Calculations on the (010) surface plane of PtAg3 (No. 12) (t_film = 4.2 Å) with BEEF-vdW (remark: doubtful: it includes the strain energy of another functional's geometry) yield a surface energy per unit area of 1.1 J/m2. Calculations on Si4CSnGe2 (Cm) with HISS (remark: doubtful: the cell and its end members may not have kept one structure) yield a ΔH_mix relative to Si4CGe3 (Cm) and Si4CSn3 (Cm) of 62.70 meV per atom. Calculations on Cl_O (4-fold site) in CaSc2MoO6 (No. 146) (1 in every 24 substituted) with r2SCAN yield a calculated width of the largest electronic gap close to EF of 0.555 eV and a calculated HOMO-LUMO gap of 0.555 eV. Calculations on a (100) film of SrZnAsF (about 8 Å thick, with Bi for the outermost As) with HSE06 yield an EA of 2.4 eV. Calculations on Mn4FeNi5 (No. 12) with MACE-MPA-0 (machine-learned potential) yield a formation energy of 0.0 eV per atom. With BEEF-vdW, we obtain for the (110) surface plane of Ta5Mo4Ni (No. 123) (t_film = 4.5 Å) a work function φ of 4.7 eV. With r2SCAN+D3(BJ)-ATM, we obtain for Mo substituting for Mg in post-perovskite MgGeO3 (Cmcm) (1 in 6) (remark: doubtful: the moment doesn't fit the electron count, so bands are partly filled on this k-mesh) a total spin magnetic moment of the cell of 2.161 μB and a maximum local spin moment of 1.400 μB. With HISS, we obtain for the (110) surface of Ta2WMn (Fm-3m) (8.8 Å film) a magnetic moment per atom of 0.3 μ_B/atom. Calculations on V_Sr⁰ (8-fold site) in Sr5Si2As (No. 140) (32-atom supercell, elemental reference states) with PBEsol (remark: doubtful: it relaxed to a cell whose proportions differ from the given one's by over 8%) yield a formation enthalpy of 1.4 eV. Calculations on a 2D sheet of HfS2 (No. 166) (number of layers: 1) with HSEsol yield a calculated minimum direct energy gap of 2.899 eV. Calculations on O_i⁰ in Hf2CrIn (No. 123) (periodic cell with 32 atoms) with PBEsol yield a DOS near EF (about ±0.4 eV) of 0.699 states/eV per atom. Calculations on a neutral Fe-on-Hf antisite in HfFeCo4 (F-43m) (24-atom cell) with r2SCAN+rVV10 yield a DOS near EF (about ±0.4 eV) of 0.904 states/eV per atom, a spin polarization near EF of -60.73 %, a total spin magnetic moment of the cell of 39.35 μB and a maximum local spin moment of 3.116 μB. With HSE06, we obtain for a neutral Y-on-Sc antisite (site 2 of 3) in YSc3In3N7 (Cm) (42-atom cell) a calculated width of the largest electronic gap close to EF of 2.547 eV and a calculated HOMO-LUMO gap of 2.547 eV. Calculations on Zn_Rh⁰ in La2Rh3Zn (No. 166) (periodic cell with 24 atoms) with HSE06 yield a DOS near EF (about ±0.4 eV) of 0.342 states/eV per atom. With HSE06, we obtain for Ga4Al2PAs5 (R3) a calculated width of the largest electronic gap close to EF of 1.672 eV and a calculated HOMO-LUMO gap of 1.672 eV. Calculations on the (11-20) surface plane of NiCu3Al (No. 160) (t_film = 9.1 Å) with r2SCAN yield a DOS near EF (about ±0.2 eV) of 0.451 states/eV per atom and a maximum local spin moment of 0.770 μB.